Simulation summary

NbVC2 (I41/amd) | DFT (r2SCAN) | bulk modulus 287 GPa
CsK₂Cu₂Cl₇ (#64) | r2SCAN+rVV10 | largest atomic moment 0.52 μB | magnetisation 0.00 T | lead of parallel spins over the best other order -97 meV per magnetic atom
Hf₂CS MAX phase (#194) | DFT-PBE | magnetic moment 0.00 μB per atom
Zr₃Rh (#63) | DFT (r2SCAN) | formation energy -0.45 eV per atom